First-principles data

| crystal | symmetry | method | result |
|---|---|---|---|
| RhZrHf | P4/mmm | r2SCAN | real part of the dielectric function at 633 nm 4.4; imaginary relative permittivity (2nk) at 633 nm 26 |
| GaPd2Mg3Y3 | P-62m | r2SCAN | heat of formation -0.60 eV per atom |
| FrAsSe3 | P21 | r2SCAN+rVV10 shifted to the HSE06 gap | RI (long-wavelength limit) 2.47; ion-clamped dielectric constant 6.08; n at 589 nm 2.93; birefringence in the long-wavelength limit 0.325; birefringence at 589 nm 0.686; energy at which direct absorption first reaches 1 per micrometre 2.16 eV |
| Pu2CsBr6 | C2/m | r2SCAN+rVV10 | cell volume per atom 41.5 Å³ per atom |
| C6H6N2O2 | P21/c | r2SCAN+rVV10 | heat of formation -0.30 eV per atom |
| BaPd2Si4 | I4/mmm | r2SCAN | perceptual lightness L* 82; a* -1; CIE b* 14; chroma in the CIE L*a*b* colour space 14 |
| RbFrAt2 | R-3m | HSE06 | computed min. direct gap 3.83 eV; computed electronic band gap Eg with SOC included 2.91 eV; computed smallest same-k valence-to-conduction gap with SOC 2.91 eV |
| Hg2MgCl6 | P-1 | r2SCAN+rVV10 | cell volume per atom 24.9 Å³ per atom |
| YRh4Ga6 | P-6m2 | r2SCAN | average QTAIM atomic volume of Y 15.7 Å³; average QTAIM atomic volume of Rh 19.5 Å³; average QTAIM atomic volume of Ga 13.9 Å³ |
| Rh6Ni5Cr | Cmmm | r2SCAN | heat of formation -0.01 eV per atom |
| Co3YBa4O12 | Cm | r2SCAN+U | Pugh's ratio B/G 2.39; vl 5.50 km s⁻¹; shear wave velocity 2.85 km s⁻¹; mean sound speed 3.19 km s⁻¹; T_Debye 398 K; κ_min 1.1 W/mK |
| Pd15AuSn4 | P4/mmm | r2SCAN | imaginary part of the interband dielectric function at 3 eV 12; imaginary part of the interband dielectric function at 5 eV 5.6 |
| Fe5Nb(PO4)6 | P1 | r2SCAN+U | magnetic moment 0.14 μ_B/atom |
| MoBa2F8 | C2/m | r2SCAN+U | electron effective mass for density of states calculations 17 m0; CB effective density of states at 300 K 1.8e+21 cm^-3; gap to the next-higher conduction band in the same spin channel 3.08 eV; separation between Ec↑ and Ec↓ 1.13 eV; hole effective mass mh* 18 m0; mdh* 11 m0 |
| Pt5Ir4Rh4 | I4/m | r2SCAN | real part of the dielectric function at 633 nm -31; imaginary relative permittivity (2nk) at 633 nm 30 |
| Ti3CrCo2 | Cmmm | r2SCAN | Fermi-level density of states 0.77 per eV per atom |
| Y2TeS2 | P-3m1 | r2SCAN+rVV10 | electron effective mass m* 0.65 m0 |
| W5MoCr4 | P4/mmm | r2SCAN | plasma frequency ωp 4.86 eV; root-mean-square Fermi velocity 5.29 ×10⁵ m/s; ρ0 × λ 11.8 ×10⁻¹⁶ Ω m²; lowest Drude plasma frequency 4.20 eV; largest principal plasma frequency 5.16 eV; resistivity–mean free path product along the best axis 10.8 ×10⁻¹⁶ Ω m² |
| In5ZnCo2 | P42/m | r2SCAN | N_3d(EF) of Co in states/(eV·Co atom) 0.15; N_3d(EF) of Zn in states/(eV·Zn atom) 0.002; N_5s(EF) of In in states/(eV·In atom) 0.015; N_5p(EF) of In in states/(eV·In atom) 0.070 |
| ZrSnSe3 | C2/m | r2SCAN+rVV10 | electron effective mass for density of states calculations 1.4 m0; CB effective density of states at 300 K 4.3e+19 cm^-3; spacing of the two lowest CBs 0.30 eV; hole effective mass mh* 0.78 m0; mdh* 2.6 m0; valence band effective density of states Nv at 300 K 1e+20 cm^-3 |
| Ti2RhGa | F-43m | r2SCAN | absorption cross section per particle volume (C_abs/V) for a small sphere immersed in water, 400 to 700 nm 9.6 μm²/μm³; absorption cross section per particle volume (C_abs/V) for a small sphere immersed in water, 700 to 1350 nm 1.7 μm²/μm³ |
| ThLi2Te3 | C2/m | r2SCAN+rVV10 | average QTAIM atomic volume of Li 4.4 Å³; average QTAIM atomic volume of Th 23.5 Å³; average QTAIM atomic volume of Te 47.8 Å³ |
| Ba2Ge2Se5 | Pnma | r2SCAN+SOC | valence-band spin-splitting energy 0.00 meV; spin-splitting coefficient αVB 0.00 eV Å; spin-orbit-induced spin splitting in the conduction band 0.00 meV; spin-splitting parameter α of the conduction band 0.00 eV Å |
| Sc6AsS3 | P21/m | r2SCAN | Fermi-level density of states 0.57 per eV per atom |